Calculations on the band of the C-C stretch of CH3 bonded to C (mixed with the rock of CH3 bonded to C; skeletal bend at S bonded to C and three Co; one mode per cell) at the reacting site after the step EtSH → SEt* + H* (EtSH dissociates at a bond to H) on bare Co(0001) (0.8 nm² cell) with r²SCAN+rVV10 (remark: such values missed their lab check in r2SCAN+rVV10; the product may have lower forms) yield a harmonic normal-mode frequency of 1057 cm-1 and a harmonic frequency with H replaced by D of 899 cm-1.

Calculations on the band of the twist of NH2 bonded to two Si (mixed with the Mo-N stretch of N bonded to Mo and Si; one mode per cell) at the reacting site before the step N-MoF5* + NH3 → N-MoF4(NH2)* + HF (earlier: MoF6 binds at N-H and loses F as HF; one surface proton had also moved) on β-Si<sub>3</sub>N<sub>4</sub>(0001) (NH<sub>2</sub>: 6.0 nm⁻², NH: 6.0 nm⁻²) (in-plane cell area of 1.5 nm²) with PBEsol (remark: such values missed their lab check in r2SCAN+rVV10) yield a harmonic normal-mode frequency of 1130 cm-1.

Calculations on interstitial C next to interstitial N in 4H-SiC (P63mc) (4H polytype, charge +1, Cs symmetry, local vibrational mode: the 3rd highest of 5) with PBEsol at r²SCAN's lattice yield a mode frequency (harmonic) of 1264 cm-1.

Calculations on the band of the bend of OH bonded to two Al (the 3rd highest in wavenumber of 3 such; 2 modes per cell) at the reacting site before the step O-H* + MoF6 → O-MoF5* + HF on hydroxylated α-Al<sub>2</sub>O<sub>3</sub>(0001) surface with 15.3 bridging OH groups per nm² (in-plane cell area of 1.4 nm²) with PBEsol (remark: such values missed their lab check in r2SCAN+rVV10; less sure, as it couples to atoms that were held) yield a harmonic freq. (intensity-weighted avg.) of 737 cm-1.

With r²SCAN+rVV10, we obtain for a loss peak (mostly the bend of OH bonded to two Hf) in the infrared difference spectrum (after less before, reacting groups only, field normal to the surface, 20 cm-1 line width) of the step O-H* + HfBr4 → O-HfBr3* + HBr on hydroxylated (-111) surface of monoclinic HfO<sub>2</sub> with 2.3 terminal OH/nm² and 2.3 bridging OH/nm² (in-plane cell area of 1.3 nm²) (remark: such values missed their lab check in r2SCAN+rVV10; the product may have lower forms) a harmonic normal-mode frequency of 1080 cm-1.

Calculations on the band of the Ge-O stretch of O bonded to Ge and Hf (mixed with the Hf-O stretch of O bonded to Ge and Hf; the higher in wavenumber of 2 such; one mode per cell) at the reacting site after the step O-H* + Hf(NMe2)4 → O-Hf(NMe2)3* + HNMe2 on Ge(100)-2×1 saturated with one OH and one H per dimer (OH groups aligned on one side of the row) (in-plane cell area of 1.3 nm²) with rev-vdW-DF2 (remark: the product may have lower forms) yield a harmonic normal-mode frequency of 834 cm-1.

With rev-vdW-DF2, we obtain for the band of the antisymmetric N-C stretch of CH3 bonded to N (mixed with the rock of CH3 bonded to N; bend of OH bonded to Si; the lower in wavenumber of 2 such; one mode per cell) at the reacting site after the step O-H* + HfCp(NMe2)3 → O-Hf(C5H5)(NMe2)2* + HNMe2 on α-cristobalite SiO2(101) with 4.9 single silanols per nm² (1.6 nm² cell) (remark: such values missed their lab check in r2SCAN+rVV10; the product may have lower forms) a harmonic normal-mode frequency of 1108 cm-1.

Calculations on the band of the Si-H stretch of SiH bonded to three Si (2 modes per cell) at the reacting site before the step SiH2Cl2(g) → SiH2Cl* + Cl* (at two bonded surface atoms (bare Si and bare Si)) on Si(110) slab with H atoms on the remaining surface sites (in-plane cell area of 1.3 nm²) with rev-vdW-DF2 yield a harmonic freq. (intensity-weighted avg.) of 2069 cm-1.

Calculations on the band of the rock of CH3 bonded to Ru and Si (the 2nd highest in wavenumber of 3 such; one mode per cell) at the reacting site before the step Cl* + SiMe3* → SiMe3Cl (earlier: SiMe3Cl dissociates at its bond to Cl) on clean Ru(0001) surface (in-plane cell area of 1.0 nm²) with PBEsol (remark: such values missed their lab check in r2SCAN+rVV10) yield a harmonic normal-mode frequency of 731 cm-1.

Calculations on the band of the rock of CH3 bonded to N (the 2nd highest in wavenumber of 4 such; one mode per cell) at the reacting site after the step SiMe3(NMe2) → SiMe3* + NMe2* on bare AlN(10-10) (in-plane cell area of 0.9 nm²) with r²SCAN+rVV10 (remark: the product may have lower forms) yield a harmonic normal-mode frequency of 1148 cm-1 and a harmonic frequency with H replaced by D of 925 cm-1.

With PBEsol at r²SCAN's lattice, we obtain for interstitial O in wurtzite GaN (P63mc) (charge 0, Cs symmetry, local vibrational mode: the highest of 3, mainly a stretch of N-O) a mode frequency (harmonic) of 1017 cm-1.

With ωB97X-D3(BJ), we obtain for gaseous Y(OH)⁺ (doublet, cation of: hydroxoyttrium) a harm. freq. (mode 1/4, ascending) of 465 cm-1, a harm. freq. (mode 2/4, ascending) of 475 cm-1, a harm. freq. (mode 3/4, ascending) of 767 cm-1 and a harm. freq. (mode 4/4, ascending) of 3908 cm-1.